Simulation summary

RuCo3Si4 (space group R3), +5.4% shear strain between [1-100] and [0001] by GGA-PBEsol → density of states within about 0.2 eV of the Fermi energy 0.599 states/eV per atom, spin polarization near the Fermi level -31.45 %, maximum spin magnetic moment on a single atom 0.241 μB, strain energy per atom 11.37 meV atom⁻¹, shear component of the stress tensor 6.018 GPa
tungsten monoxide (space group Pm-3m) by MACE-MPA-0 (machine-learned potential) → isotropic aggregate VP 3.988 km/s, transverse elastic wave velocity in the polycrystal 1.789 km/s, θD from elastic constants 248.0 K
Ti2WCN2 (space group P3m1) by GGA-PBEsol → formation enthalpy -1.17 eV/atom
ZrTaC2 (space group P4/mmm) by GGA-PBE → cell volume per atom 12.0 Å³ per atom
BAl2N3 (space group P3m1) by GGA-PBE → static relative permittivity 11.1
CuTaS3 (space group Pnma), biaxially strained by +2% in the (001) plane by GGA-PBEsol → harmonic average of the effective mass of holes over crystal directions 1.282 m_e, strain energy per atom 5.304 meV atom⁻¹
Mn (space group Im-3m) by RPBE (remark: not the ground state; doubtful: the cell isn't fully relaxed) → magnetic moment 0.00 Bohr magnetons per atom
GaBP2 (space group P-4m2) by HSE03 → theoretical E_gap 0.84 eV